First-principles data

rhombohedral InMg in R-3m by r²SCAN => wavelength (dip in reflectance) 620 nm, reflectance (dip in reflectance) 62 %
Sr3La2PuN6 in C2/m by r²SCAN => energy above hull 0.0 meV/atom, cohesive energy 4.97 eV/atom, density 6.81 g/cm³, formation energy with spin-orbit coupling -1.241 eV/atom
monoclinic Ac2LiO6Tc in P21/c by r²SCAN shifted to the HSE06 gap => refractive index at 589 nm (at 53° from b) 0.19, refractive index at 589 nm (at 25° from c) 1.22, refractive index at 589 nm (at 45° from b) 2.40
hexagonal C2SbTi4Zn in P-6m2 by r²SCAN => reflectance (450 nm) 41 %, reflectance (550 nm) 46 %, reflectance (633 nm) 57 %, reflectance (650 nm) 59 %